Simulation summary

formula & symmetry & case & method & remark & result \\
\hline
ZrO2:(Sr,Mo) in the polar Pca2₁ phase, on 6.25% and 6.25% of cation sites respectively & - & zero stress, single Zr28Sr2Mo2O64 SQS, lowest-energy unconstrained switching path found, 32 f.u. reversed & PBEsol & not checked against measurements; the path passes a structure below both polar states; its saddle is one of uniform reversal & switching barrier Eb 4.2 meV per formula unit \\
one Ne atom interacting with a free-standing 1H-WSe2 monolayer containing one V_Se on its top face & - & - & transition-state theory on RPBE-D3(0) on r2SCAN+rVV10 geometries & not checked against measurements; bonds of the sheet break open; new bonds form within the sheet; rough, by a factor of ten or more; no tunnelling & log10(rate/s⁻¹) for single-pore barrier crossing from the gas (p = 1 bar, T = 25 °C) -119.3; log10(rate/s⁻¹) for single-pore barrier crossing from the gas (p = 1 bar, T = 400 °C) -49.3 \\
MoO2Br2 adsorbed on Si-terminated tetragonal MoSi2(112) precovered with 7.3 H per nm² & - & 1.24 nm² cell & rev-vdW-DF2 & the surface itself rearranges; the layer rearranges into a higher form than its reference, and a lower one may exist & net Bader charge of the adsorbate -2.73 e; adsorption-induced work function change 0.18 eV; highest harmonic vibrational frequency of the adsorbate 646 cm^-1 \\
Ga-Zn-O in the amorphous phase (Ga:Zn at. ratio 1:1) & - & Ga atom (bonded to 4 O and 1 H; to 5 O without the defect; 1.73 Å from the defect) at an O vacancy holding one H (charge -1; as H on metal; the missing O was bonded to 1 Ga and 3 Zn; nearest metals Zn at 1.7 Å, Ga at 1.7 Å, Zn at 1.8 Å, Zn at 2.1 Å and Zn at 3.7 Å) & r2SCAN & such values missed their lab check; a learned potential made the glass; it may ionize in a larger cell; metals trap two of the electrons & ⁷¹Ga quadrupole coupling constant (C_Q) 10.5 MHz; quadrupolar asymmetry parameter ηQ 0.52 \\
antiparallel bilayer of CdI2-type ZnBr2 on HfSe2 in AbC CbA stacking & - & stacking sequence read from the bottom up, capital letters denote anions, lattice-matched by strain & HSE06-D3(BJ) on r2SCAN+rVV10 geometries & not checked against measurements & electrostatic potential difference (vacuum above minus vacuum below) 68.6 mV \\
hydroxylated bixbyite In2O3(111) surface with 3.4 bridging OH groups per nm² & - & C atom (in C4H10Ga; bonded to 2 H, C and Ga; C-C 1.53 Å, C-Ga 1.98 Å) of the adsorbed product of the step O-H* + GaEt3 → O-GaEt2* + C2H6, adsorbed at an areal density of 0.56/nm² & r2SCAN+rVV10 & the product may have lower forms & smallest bonded C–H distance 1.09 Å; longest C–H bond length 1.10 Å; height along the surface normal, measured from the adsorbate-free slab's topmost heavy atom 2.4 Å \\
the reaction AlF* + H* → Al* + HF* on Al-terminated D023-ZrAl3(110) & - & - & r2SCAN+rVV10//rev-vdW-DF2 & the same calculation in rev-vdW-DF2 missed its lab check; a lower path, on which other bonds change too, may exist & activation barrier from reactants adsorbed at infinite separation 2.28 eV \\
gaseous BMe2Ph & - & name: dimethyl(phenyl)borane & binary-encounter-Bethe (BEB) theory on G0W0 levels//ωB97X-D3(BJ) & not checked against measurements & Maxwellian-averaged ionization rate coefficient at an electron temperature of 2 eV 6.4e-16 m³/s; Maxwellian-averaged ionization rate coefficient at an electron temperature of 3 eV 5e-15 m³/s; Maxwellian-averaged ionization rate coefficient at an electron temperature of 5 eV 3.2e-14 m³/s; Maxwellian-averaged ionization rate coefficient at an electron temperature of 10 eV 1.6e-13 m³/s \\
PtAl2 & Fm-3m & Re migration by the vacancy mechanism, on Al's site, paired with a vacancy of Al & optB86b-vdW on r2SCAN geometries & not checked against measurements; a structure wasn't relaxed in its final electronic state & vacancy–solute binding energy, positive for attraction 0.44 eV \\
clean m-HfO2(001) & - & surface Hf atom (bonded to 5 O and H; 0.9 Å below the adsorbate-free surface's top heavy atom) beside reacted trisilylamine (split into H8NSi3 (on Hf and O) and H (on Hf)), adsorbed at an areal density of 0.95/nm² & r2SCAN on r2SCAN+rVV10 geometries & the surface is metastable, as it has a lower form; other products may be lower & Bader atomic charge q(Hf) in the electronic ground state 2.57 e; Hf Bader charge (core-hole state, incl. hole charge) 2.69 e \\
reaction Ru(tmm)(CO)3* → Ru(tmm)(CO)2* + CO* on Al-terminated RuAl(100) precovered with 3.1 CH3CH(CH2)CH3 per nm² & - & 1.61 nm² cell, tmm: trimethylenemethane & rev-vdW-DF2 & - & TS Ru···C distance (bond cleavage) 2.72 Å; abs(ν_imag) at the TS, rigid slab 75 cm^-1; q_Bader(ads) at the TS -2.79 e; E_ZPE(TS) − E_ZPE(IS) 0.00 eV \\
P diffusion along the Σ5 (001) twist grain boundary in fcc Rh & - & - & r2SCAN & this method missed its lab check & Arrhenius activation energy for diffusion along [310], including any point-defect formation term 1.12 eV; minimum activation energy over directions, referenced to bulk diffusion -0.95 eV; ΔQ + E_seg for the direction of lowest activation energy, with ΔQ = Qgb − Q_bulk -2.22 eV \\
hydroxylated α-Al2O3(0001) (15.3 bridging OH/nm²) & - & surface O atom (bonded to 2 Al, and to Si of the adsorbate; level with the adsorbate-free surface's top heavy atom; one of 2 alike) beside the adsorbed product of the step O-H* + O-SiHCl2* → (O)2SiHCl* + HCl (earlier: SiHCl3 binds at O-H and loses Cl as HCl), adsorbed at an areal density of 0.73/nm² & r2SCAN+rVV10 & the product may have lower forms & smallest bonded O–Al distance 1.84 Å; longest O–Al bond length 2.03 Å; O–Si(ads) bond length 1.62 Å \\
Ti2AlC & P6_3/mmc & interstitial He (He_i) diffusion, maximum over directions in the (001) plane, p(He) = 1 bar, assuming infinite dilution and no compound formation & r2SCAN+rVV10 + harmonic transition-state theory on rescaled r2SCAN geometries and vibrations & not checked against measurements & log10 P (permeability in atoms/m/s, T = 100 °C) -23.4; log10 P (permeability in atoms/m/s, T = 400 °C) -5.8; log10 P (permeability in atoms/m/s, T = 800 °C) 2.4 \\
Au_i in amorphous Si2N2O & - & EF at midgap & r2SCAN+rVV10 on r2SCAN geometries & not checked against measurements; a learned potential made the glass; no lower charge was tried & preferred charge state -1 e \\
(101) surface of α-cristobalite SiO2 with a single-silanol density of 4.9 nm⁻² & - & N atom (in C8H19MoN2S; bonded to C and Mo; one of 2 alike) of the adsorbed product of the step O-Mo(NtBu)2(NMe2)* + H2S → O-Mo(NtBu)2(SH)* + HNMe2 (earlier: Mo(NtBu)2(NMe2)2 binds at O-H and loses NMe2 as HNMe2), adsorbed at an areal density of 0.61/nm² & HSE06 ΔSCF on r2SCAN+rVV10 geometries & not checked against measurements; the product may have lower forms & core-level N 1s binding-energy shift (relative to N bonded to C and Mo in gaseous Mo(NtBu)2(NMe2)2) 0.92 eV \\
hydroxyl-terminated wurtzite ZnO(0001) with bridging OH at a surface density of 5.6 nm⁻² & - & O atom (in C9H21O3Ti; bonded to C and Ti, and to Zn of the surface) of the adsorbed product of the step O-H* + Ti(OiPr)4 → O-Ti(OiPr)3* + iPrOH, adsorbed at an areal density of 0.92/nm² & HSE06 ΔSCF on r2SCAN+rVV10 geometries & its lab check passed, but had no case like this; the slab has an unscreened polarization field; the slab's own field lowers the top's lines by roughly 0.2 eV against the substrate's; the product may have lower forms & binding energy Eb of the oxygen 1s level with respect to the vacuum level of the surface without adsorbates (calibrated to one measured line) 534.09 eV; O 1s chemical shift referenced to the substrate's own O 1s line 0.98 eV \\
added nitrogen atom in amorphous Ti37Al27C36 & - & in one cell, at the most stable site, with nearby atoms Al 2.06, Ti 2.06, Ti 2.09, Ti 2.09, Ti 2.10, Ti 2.14 Å away, without zero-point energy & PBEsol on rescaled r2SCAN geometries & not checked against measurements; a most stable site has a host atom moved to another place, and a lower one may have been missed; a learned potential made the glass & solution energy per atom at the energetically most favourable site, relative to N2(g) -2.28 eV \\
a bilayer of HfSSe (Se-Hf-S from the bottom) on HfSe2 in AbC AcB stacking & - & sites lettered from the bottom, anions in capitals, strained to a common lattice & LDA & not checked against measurements; rough, as the gap is nearly or fully closed & interlayer spacing d (between the facing atomic planes) 2.966 Å; electrostatic potential difference (vacuum above minus vacuum below) 169.1 mV; interlayer shear mode of rigid layers 13.1 cm^-1; rigid-layer compressional mode frequency 30.2 cm^-1 \\
diamond cubic Si & Fd-3m & Pd on Si's site & r2SCAN & may be far off, from a poor partition & Q_Bader(Pd), q = +2 -0.82 e; Q_Bader(Pd), q = +1 -0.91 e \\
3C-SiC & F-43m & substitutional Ag impurity at the Si site, 3C polytype, charge +1, spin 1, about C3v symmetry, nucleus: C with 4 Si at 1.88 to 1.89 Å, 2.91 Å from the atom with the most spin, mean of 6 alike & PBEsol on HSE06 geometries & - & isotropic ¹³C hyperfine coupling constant 6.23 MHz; axial component b of the carbon-13 hyperfine tensor (A∥ = a + 2b) 2.33 MHz; site spin magnetisation (Voronoi-cell integration) 0.043 electrons \\
(-111) facet of monoclinic ZrO2 hydroxylated to 4.5 bridging OH sites per nm² & - & band of the Hf-O stretch of O bonded to Hf and Zr (one mode per cell) at the reacting site before the step O-H* + O-HfCl3* → (O)2HfCl2* + HCl (earlier: HfCl4 binds at O-H and loses Cl as HCl), A_cell = 1.3 nm² & rev-vdW-DF2 & such values missed their lab check in r2SCAN+rVV10 & harmonic wavenumber 720 cm^-1 \\
H-doped α-Ga2O3 (R-3c) with 2.08% of the O sites substituted (1.3×10²¹ cm⁻³) & - & neutral dopants on a regular lattice, r2SCAN cell of the dopant-free crystal, SOC off & r2SCAN & not checked against measurements; the Fermi level is uncertain & penetration of the Fermi level into the conduction band 0.913 eV \\
the reaction Al(C2H5)2F* → Al(C2H5)F* + C2H5* on Al-terminated Ni2Al3(10-11) & - & - & rev-vdW-DF2 & - & TS Al···C distance (bond cleavage) 2.48 Å; abs(ν_imag) at the TS, rigid slab 54 cm^-1; q_Bader(ads) at the TS -1.03 e; E_ZPE(TS) − E_ZPE(IS) 0.00 eV \\
amorphous mixed oxide of indium, gallium and zinc in the atomic proportions 4:1:1 & - & Zn atom (bonded to 4 O at 1.93 to 1.99 Å), no defects, quench #7 & HSE06 on r2SCAN geometries & such values missed their lab check; a learned potential made the glass; the sign means little, as η is near 1 & ⁶⁷Zn quadrupolar coupling constant C_Q -15.8 MHz \\
amorphous In-Ga-Zn oxide (In:Ga:Zn = 1:2:1) & - & O atom (bonded to 1 In and 2 Ga; 2.53 Å from the defect) at an O vacancy holding one H (charge -1; as H on metal; the missing O was bonded to 1 In and 2 Ga; nearest metals Ga at 1.9 Å, Ga at 1.9 Å, Zn at 3.0 Å, Ga at 3.1 Å and Ga at 3.2 Å) & r2SCAN & not checked against measurements; a learned potential made the glass; it may ionize in a larger cell; metals trap two of the electrons, and in HSE06 such forms are almost never as stable as charge +1; includes a lasting rearrangement of the glass; without the cell's charged background, about 0.2 eV higher per unit of positive charge; with the core hole its sign may differ & initial-state O 1s binding energy relative to the average for oxygen in the defect-free film -0.10 eV; initial-state O 1s core-level shift (CLS) from the same atom's binding energy in the pristine structure 0.29 eV \\
reaction O3* → O2* + O* on Ru(10-15) precovered with 2.2 TMM per nm² & - & 1.35 nm² cell, tmm: trimethylenemethane & RPBE//rev-vdW-DF2 & not checked against measurements; an adsorbed state may be short-lived; it may split as it lands; the layer rearranges into a lower form than its reference; the layer has a lower arrangement that the search missed; the search may have missed a lower arrangement of the layer & reaction energy E_rxn, non-interacting separate adsorbates -3.07 eV \\
clean Si0.5Ge0.5(100)-p(2×2) with buckled dimers & - & F atom (bonded to Si of the surface; one of 2 alike) of reacted SF6 (split into F3S (on Ge), F (on Ge) and 2 × F (on Si)), adsorbed at an areal density of 0.82/nm² & r2SCAN on r2SCAN+rVV10 geometries & one random arrangement of the alloy; other products may be lower & Bader atomic charge q(F) in the electronic ground state -0.85 e; F Bader charge (core-hole state, incl. hole charge) -0.05 e; Bader electron gain ΔN of the adsorbate in response to core ionization (overestimates the transferred charge) 0.15 \\
beta-Ga2O3 & - & substitutional Os impurity at the Ga site, charge +1, spin 1, on the Ga site with 6 O at a mean 2.00 Å, about Cs symmetry, nucleus: O with 3 Ga at 1.90 to 2.17 Å and 1 Os at 1.98 Å, 1.98 Å from the atom with the most spin & PBEsol on HSE06 geometries & - & ¹⁷O A_iso 0.21 MHz; ¹⁷O dipolar hyperfine coupling T (A∥ = a_iso + 2T) 3.18 MHz; ¹⁷O quadrupole coupling constant -2.38 MHz; site spin magnetisation (Voronoi-cell integration) 0.090 electrons \\
WSe2 (6 layers, AbA CaC AbA CaC AbA BcB) & - & bottom-up stacking notation, uppercase anions & r2SCAN+rVV10 & - & distance between neighboring atomic planes at the interface of layers 1 and 2 from the bottom 3.274 Å; distance between neighboring atomic planes at the interface of layers 2 and 3 from the bottom 3.265 Å; distance between neighboring atomic planes at the interface of layers 3 and 4 from the bottom 3.264 Å; distance between neighboring atomic planes at the interface of layers 4 and 5 from the bottom 3.265 Å; distance between neighboring atomic planes at the interface of layers 5 and 6 from the bottom 3.275 Å \\
pristine Ir(111) & - & band of the antisymmetric C-H stretch of CH3 bonded to Pt (6 modes per cell) at the reacting site after the step Pt(MeCp)Me3 → C9H15Pt* + H* (Pt(MeCp)Me3 dissociates at a C-H bond of the ring's methyl), A_cell = 1.0 nm² & rev-vdW-DF2 & not checked against measurements; the product may have lower forms & infrared intensity per cell for polarization perpendicular to the surface 41 km/mol \\
bixbyite Y2O3 & - & defect pair of a substitutional N impurity at the O site and a substitutional Si impurity at the Y site, charge -1, spin 1/2, on the Y site with 6 O at a mean 2.28 Å, about C1 symmetry, nucleus: O with 4 Y at 2.21 to 2.30 Å, 4.17 Å from the atom with the most spin & HSE06 & this charge is never the stable one & ¹⁷O A_iso -13.9 MHz; ¹⁷O dipolar hyperfine coupling T (A∥ = a_iso + 2T) -2.53 MHz; site spin magnetisation (Voronoi-cell integration) 0.059 electrons; spin-up minus spin-down s occupation in the atom's PAW sphere 0.002 electrons; site-projected net spin of p character (PAW sphere) 0.009 electrons \\